Simulation summary

- GaNNb2 [P6_3/mmc, #194]: HSEsol computed energy band gap 0.0 eV
- Al3As4Ga3Sb2 [Pmm2, #25], neutral antisite Ga on the Sb sublattice (site 2 of 2), 24 atoms per supercell, pure elements as reference: PET-OMat-S (machine-learned potential) formation energy 1.3 eV
- Mg2Rh [Cmcm], neutral Mg vacancy (12-fold site), 36-atom cell: GGA-PBEsol density of electronic states g(E) within roughly 0.4 eV on either side of the Fermi level 0.326 states/eV per atom
- (110) MoNb2Ni surface [P4/mmm, #123], film 9.1 angstroms in thickness: HSE (remark: doubtful: it includes the strain energy of another functional's geometry) surface energy σ 2.4 J/m2
- NiAs-type PtSn [P63/mmc], W substituting for Pt, 1 in 16: SevenNet-0 (machine-learned potential) energy of substitution 2.1 eV
- (010) InSb3Se6 surface [P2_1/m, #11], film 4.1 angstroms in thickness: HSE ionization potential 5.5 eV
- Al6Ti7 [R-3m, #166], neutral missing Ti atom (14-fold site), 52-atom host supercell, Ti-rich regime: GGA-PBEsol formation energy 2.2 eV
- Pd3Cu4 [R-3]: SevenNet-0 (machine-learned potential) E_f -0.1 eV per atom
- Mg2O3Zn [Ama2, #40], neutral Mg interstitial, 24-atom simulation cell: DD-RSH-CAM computed max. energy gap near E_F 4.992 eV, computed highest occupied to lowest unoccupied eigenvalue gap 4.992 eV
- (11-20) KO2Tl surface [R-3m, #166], film 6.9 angstroms in thickness: mBEEF electron affinity (EA) 3.0 eV
- gadolinium phosphide, (001)-cut slab, ~8 Å thick, outermost Gd replaced by La: HSE maximum site-projected spin moment 6.883 μB
- Te4Ti5 [I4/m, #87], Pt substituting for Ti (12-fold site), 1 of 15 replaced: r²SCAN density of electronic states g(E) within roughly 0.4 eV on either side of the Fermi level 0.829 states/eV per atom
- Au8Ga2Sc [C2/m, #12]: HISS density of electronic states g(E) within roughly 0.4 eV on either side of the Fermi level 0.211 states/eV per atom
- Mg3Pd3Ga2 [Cmcm]: GGA-PBEsol incompressibility 89 GPa
- MnO6Pd2 [P-31m, #162], 2D slab, 1L: PBEsol+DMFT maximum long-time d-shell magnetic moment in the paramagnetic phase 2.940 μB, largest unscreened (instantaneous) d-shell local moment 3.138 μB
- (110) CoCu2Pt3 surface [Pmm2, #25], film 8.7 angstroms in thickness: GGA-PBEsol work function 5.4 eV
- Ti2VGe6 [C222]: r²SCAN E_f -0.3 eV per atom
- BiCo2MgO6 [R3, #146], neutral missing Bi atom, 40-atom simulation cell: GGA-PBEsol density of electronic states g(E) within roughly 0.4 eV on either side of the Fermi level 0.512 states/eV per atom, degree of spin polarisation around E_F -18.62 %, total spin moment m_s of the cell 2.342 μB, maximum site-projected spin moment 0.326 μB
- (10-10) In3La3Pt2 surface [P-62m, #189], film 13.5 angstroms in thickness: GGA-PBEsol surface energy σ 1.2 J/m2
- GePt2Sn [Pmmn, #59], neutral antisite Pt on the Sn sublattice, 32 atoms per supercell, pure elements as reference: r²SCAN formation energy 1.4 eV
- C2CrO6Tl [R-3, #148], neutral missing O atom, 30-atom simulation cell: vdW-DF-C09 total spin moment m_s of the cell 9 μB, maximum site-projected spin moment 2.891 μB
- MgMoZr2 [P4/mmm, #123], neutral antisite Mo on the Mg sublattice, 32-atom simulation cell: GGA-PBEsol density of electronic states g(E) within roughly 0.4 eV on either side of the Fermi level 0.970 states/eV per atom
- Bi2ClInS4 [C2/m, #12]: r²SCAN computed smallest valence-to-conduction band gap at the same k-point 2.139 eV
- diplatinum silicide [P31m, #157], Zn substituting for Pt (4-fold site), 1 of 18 replaced: r2SCAN-L (remark: doubtful: it includes the strain energy of another functional's geometry) energy of substitution 0.9 eV